Simulation summary

Within r2SCAN, intermetallic YFeSn<sub>3</sub> (Cmmm) is found to have a free-carrier plasma frequency of 2.07 eV, a root-mean-square Fermi velocity of 2.92 ×10⁵ m/s, a ρ·λ of 36.0 ×10⁻¹⁶ Ω m², an ω<sub>p</sub>,min of 1.29 eV, a largest principal plasma frequency of 2.67 eV and a ρλ product along the best axis of 21.6 ×10⁻¹⁶ Ω m².

Within r2SCAN, the 189Os Mössbauer spectrum of thorium osmium boride ThOs<sub>2</sub>B<sub>2</sub> (Fddd) is found to have an Os Mössbauer isomer shift with respect to the ¹⁸⁹Ir source of -0.85 mm/s.